Computed values

PBE+D3(BJ) run on Bi4Te3Se3 in R-3m, #166 finished: single-crystal elastic constant C44 = 30.88 GPa, isotropic Poisson ratio (VRH) = 0.251
HSE06@PBE run on aluminum antimonide in F-43m, #216, (110) surface, slab thickness = 11.0 Å finished: ionization energy = 5.16 eV [experimental value: ionisation energy = 5.15 eV (single crystal, (110) face, photoelectric threshold)]
DFT-PBE run on NiIrGe2 in Pmn2_1, #31 finished: E_form = -0.33 eV atom⁻¹
vdW-DF run on SnSSe in P3m1, #156, Va(Se)[0] (site 2 of 2), relative to the pure elements, supercell of 24 atoms (remark: doubtful: it includes the strain energy of another functional's geometry) finished: E_form = 0.69 eV
PBE0 run on NaLuSSe in I4_1md, #109, Na(Lu)[0], 32-atom simulation cell (remark: doubtful: the moment doesn't fit the electron count, so bands are partly filled on this k-mesh) finished: calculated largest E_g near the Fermi energy = 2.946 eV, calculated E_LUMO − E_HOMO = 0.000 eV, total spin moment per cell = 1.25 μ_B, highest spin magnetic moment among all atomic sites = 0.194 μ_B
DFT-r2SCAN run on V4NbTaN6 in Amm2, #38 finished: D_calc = 8.376 g/cm³, nearest-neighbor distance averaged over all atoms = 2.087 Å, a = 5.324 Å, b lattice parameter = 8.490 Å, lattice parameter c = 4.927 Å, mean Nb–neighbor distance (6 nearest neighbors) = 2.136 Å
SCAN run on titanium monosilicide in Cmmm, #65 (remark: doubtful: it includes the strain energy of another functional's geometry) finished: E_form = -0.52 eV atom⁻¹ [experimental value: TiSi (Pnma): formation enthalpy = -39.2 kcal/mol, or -0.85 eV/atom (298 K)]
DFT-PBEsol run on hexagonal close-packed titanium, (0001) surface, slab thickness = 13.7 Å finished: density of states within about 0.2 eV of the Fermi energy = 1.476 states/eV per atom